## rhombohedral ordered Y2Hf0.5Zr1.5O7 [R-3m]
PBE results
energy of mixing from Y2Hf2O7 and Y2Zr2O7 in the Fd-3m structure: 0.207 meV/atom